{"compound": "P-4m2 GaAlAs2 with 3.4×10²⁰ Be atoms/cm³ occupying 3.12% of the Al positions", "system": "ordered alloy, periodic dopants (q = 0, site sym. -42m), undoped r2SCAN cell", "method": "DFT-r2SCAN", "remark": "not checked against measurements", "mean radius R_1 of the first coordination shell of Be [Å]": 2.300, "displacement Δr of Be relative to the host lattice site [Å]": 0.00, "average nearest-neighbor distance of the replaced atom in the undoped crystal [Å]": 2.454}